Calculated properties

compound; symmetry; system; theory; remark; highest Γ-point phonon frequency [1/cm]
Be2Mg2OTe3; P-4m2; -; DFT (PBEsol); without LO-TO splitting; 522
Ga2Al2As3Sb; C2; under biaxial strain of -3% in the (001) plane; HISS; without LO-TO splitting; 388
CaMg2Al2; I4/mmm; -; HSE12s; without LO-TO splitting; 358
In3BP3Sb; P3m1; -; PET-OMAD-S (machine-learned potential); without LO-TO splitting; 513